- LuWO4 in P2/c, (010) surface: PET-MAD, on structures that it relaxed and DFT didn't (remark: on (010), with the saddle 0.38 eV below the gas) energy barrier for dissociating gaseous H2O on the surface from a machine learning force field (MLFF), with structures optimised by the same model 0.00 eV
- HfZr3BN3 in Pm-3m, no. 221, (100) surface: PET-MAD, on structures that it relaxed and DFT didn't (remark: on the HfZrN2 side of (100), with the saddle 0.56 eV below the gas) energy barrier for dissociating gaseous H2O on the surface from a machine learning force field (MLFF), with structures optimised by the same model 0.00 eV
- Ti2Sn3O10 in Cmm2, no. 35, (010) surface: PET-MAD, on structures that it relaxed and DFT didn't (remark: on (010), with the saddle 0.95 eV below the gas) energy barrier for dissociating gaseous H2O on the surface from a machine learning force field (MLFF), with structures optimised by the same model 0.00 eV
- Ti3GaN in Pm-3m, (100) surface: PET-MAD, on structures that it relaxed and DFT didn't (remark: on the TiGa side of (100), with the saddle 0.35 eV below the gas) energy barrier for dissociating gaseous H2O on the surface from a machine learning force field (MLFF), with structures optimised by the same model 0.00 eV
- TiFeB3 in Cmcm, (131) surface: PET-MAD, on structures that it relaxed and DFT didn't (remark: on (131), with the saddle 0.54 eV below the gas) energy barrier for dissociating gaseous H2O on the surface from a machine learning force field (MLFF), with structures optimised by the same model 0.00 eV
- HfAu9 in C2/m, no. 12, (113) surface: PET-MAD, on structures that it relaxed and DFT didn't (remark: on (113), with the saddle 0.74 eV below the gas) energy barrier for dissociating gaseous H2O on the surface from a machine learning force field (MLFF), with structures optimised by the same model 0.00 eV
- Mn3CoB4 in Pm, no. 6, (012) surface: PET-MAD, on structures that it relaxed and DFT didn't (remark: on the MnB side of (012), with the saddle 0.06 eV below the gas) energy barrier for dissociating gaseous H2O on the surface from a machine learning force field (MLFF), with structures optimised by the same model 0.00 eV